First-principles data

Q: What does r2SCAN give for Hf5Zn3 (No. 123)?
A: The bulk modulus is 120 GPa.

Task: estimate the r2SCAN result for RbCrIO6 (No. 5).
Answer: quadrupole coupling size (Cr) 25.8 MHz, highest NQR line (Cr) 12.9 MHz, field gradient Vzz (I) 10.4 ×10²¹ V/m², field gradient's asymmetry (I) 0.10, quadrupole coupling size (I) 173 MHz and highest NQR line (I) 51.7 MHz

Q: What does r2SCAN give for Ru (No. 42)?
A: The interband ε2 (3 eV) is 31 and the interband ε2 (5 eV) is 7.1.

Q: What does r2SCAN give for Ta2GeB (P63/mmc)?
A: The mean Bader charge (Ta) is 1.34 e, the mean Bader charge (Ge) is -0.93 e and the mean Bader charge (B) is -1.75 e.

Task: estimate the r2SCAN result for ScPd2Sb (No. 139).
Answer: states at Fermi level with spin-orbit coupling 0.19 per eV per atom

Task: estimate the r²SCAN+rVV10 result for Ga2SnTe4 (No. 66).
Answer: electron mass (along c) 0.17 m_e, electron mass (along a) 0.20 m_e and electron mass (along b) 0.24 m_e

Q: What does r2SCAN give for B2TeO6 (No. 14)?
A: The field gradient Vzz (Te) is 7.12 ×10²¹ V/m² and the field gradient's asymmetry (Te) is 0.90.

Task: estimate the HSE06 result for C12H14N2O3S (No. 2).
Answer: calculated band gap 4.20 eV